Simulation summary

low-cristobalite SiO<sub>2</sub>(101) (single-silanol coverage: 4.9 nm⁻²), band of the torsion of SeH bonded to Hf (one mode per cell) at the reacting site after the step O-HfCl3* + H2Se → O-HfCl2(SeH)* + HCl (earlier: HfCl4 binds at O-H and loses Cl as HCl), 1.6 nm² surface cell by DFT-PBEsol (remark: such values missed their lab check in r2SCAN+rVV10; the product may have lower forms; less sure, as it couples to atoms that were held) => harm. freq. 309 cm-1